Computed values

We ran DFT (LDA) on anticotunnite Na2S and found that its energy relative to the Fm-3m structure is 24.78 meV/atom.
When Ni2In-type Rb2S is calculated with DFT-PBEsol, the energy relative to the Fm-3m structure is 68.10 meV/atom.
We ran RPBE on monoclinic Cl6K2Sn (remark: doubtful: it includes the strain energy of another functional's geometry) and found that its energy relative to the Fm-3m structure is -12.94 meV/atom.
We ran DFT-r2SCAN on S2Zr (P4_2/nmc, #137) (remark: doubtful: it includes the strain energy of another functional's geometry) and found that its energy relative to the Fm-3m structure is -64.03 meV/atom.
We ran r²SCAN+rVV10 on Ba2O6TiZr (Fm-3m, #225) (started as R3m) (remark: doubtful: it includes the strain energy of another functional's geometry) and found that its energy relative to the Fm-3m structure is 0.02 meV/atom.
When Cu2Te (C2/c, #15) is calculated with revPBE+D3 (remark: doubtful: it includes the strain energy of another functional's geometry), the energy relative to the Fm-3m structure is -0.46 meV/atom.